Simulation summary

* yttrium beryllium zirconium oxide Y2Be2ZrO7 in C2/c: r2SCAN meta-GGA mass per unit volume 4.92 g/cc, formation energy with respect to competing phases 185 meV/atom, cohesive energy 6.83 eV per atom
* Sc4MgMn in F-43m, (311) surface: r2SCAN meta-GGA γ_surf 1.19 J/m^2
* Ca3O2 in P4/nmm: r2SCAN meta-GGA cell volume per atom 19.9 Å³ per atom
* chromium tin oxide Cr2SnO5 in Cc: r2SCAN+U+rVV10 computed electronic band gap 2.81 eV
* TiP3N6 in C2/c: r2SCAN+rVV10 (remark: the magnetic order is undecided) largest site-resolved magnetic moment 0.70 μB, saturation magnetic polarisation Js 0.11 T, ferromagnetic stabilization energy relative to the lowest competing magnetic order 0.0 meV per magnetic atom
* VTeF2 in I41/amd: r2SCAN+U mass per unit volume 4.24 g/cc, density of states at the Fermi level 0.705 per eV per atom
* BaW2O6 in C2/m: r2SCAN+U rigidity modulus 32 GPa, modulus of elasticity 87 GPa
* MnCoIr2 intermetallic in P4/mmm: r2SCAN meta-GGA mass per unit volume 15.80 g/cc, formation energy with respect to competing phases 80 meV/atom, cohesive energy 5.71 eV per atom, density of states at the Fermi level 0.75 per eV per atom
* magnesium scandium oxide Mg2Sc2O5 in C2/m: r2SCAN meta-GGA formation energy from the elements -3.39 eV per atom
* Nb6Mn6BeSi3BP in P3, double counting: fixed, bands: pbesol, kelvin: 600: PBEsol+DMFT at 600 K with no U on the anions and a fixed double counting, paramagnetic DMFT bandgap Eg in the PM phase 0.0 eV, DMFT quasiparticle mass enhancement m*/mb 2.16, electronic specific heat coefficient γ per formula unit from dynamical mean-field theory 64.9 mJ/(mol K²), largest screened local moment along one axis from paramagnetic DMFT 1.10 μB, largest equal-time local moment along one axis in DMFT 2.32 μB
* magnesium osmium oxide MgOs2O6 in P42/mnm, transition: Néel: HSE06 fit to orders Néel temperature in the mean-field approximation from a fit to HSE06 energies of magnetic configurations 1328 K, θCW (HSE06, fit to magnetic configurations) -1716 K, spin-wave bandwidth (HSE06, total-energy mapping) 226 meV, HSE06 magnon velocity vm by the energy-mapping method 75.2 km s⁻¹
* LiPd4Be3 intermetallic in Im-3m: r2SCAN meta-GGA B0 165 GPa
* C15 NbCo2 in Fd-3m: r2SCAN meta-GGA spin polarisation of the current along its most favourable direction 0.00 %, largest altermagnetic splitting between spin-up and spin-down bands 0.00 eV, mean altermagnetic spin-splitting energy ⟨ΔE⟩ 0.000 eV, energy by which the lowest altermagnetic ordering is favored over its best non-AM competitor -67.3 meV per magnetic atom
* Sc2Ge2N4Se in Amm2: r2SCAN+rVV10 mass per unit volume 4.61 g/cc, cohesive energy 5.30 eV per atom
* MgIn2SiN4 in Pc: r2SCAN meta-GGA net magnetization 0.00 μB/atom
* lead copper oxide PbCu2O3 in Cmme: r2SCAN meta-GGA cell volume per atom 12.8 Å³ per atom
* ordered In0.4Ga0.6N in P3m1: r2SCAN meta-GGA cell volume per atom 13.0 Å³ per atom
* K2NaYAl2V8Si14O46 in P1: r2SCAN+U+rVV10 mass per unit volume 2.23 g/cc, formation energy with respect to competing phases 81 meV/atom
* RhOCl in F-43m: r2SCAN meta-GGA net magnetization 0.00 μB/atom
* ZnFe2GeN4 in I-4: r2SCAN meta-GGA computed electronic band gap 1.09 eV
* gold ruthenium selenide Au2RuSe2 in P1, NSP calculation: r2SCAN+rVV10 cell volume per atom 18.8 Å³ per atom
* copper telluride Cu2Te in R-3m: r2SCAN+rVV10 formation energy from the elements 0.09 eV per atom; vs experiment: Cu2Te (phase not stated): formation enthalpy -10 kcal/mol (298 K)
* CuAsF5 in P21/m: r2SCAN+rVV10 largest site-resolved magnetic moment 0.75 μB, saturation magnetic polarisation Js 0.00 T, ferromagnetic stabilization energy relative to the lowest competing magnetic order -8 meV per magnetic atom
* magnesium gallium oxide Mg2Ga2O3 in Cm: r2SCAN meta-GGA mass per unit volume 4.23 g/cc, formation energy with respect to competing phases 267 meV/atom, cohesive energy 4.46 eV per atom, density of states at the Fermi level 0.05 per eV per atom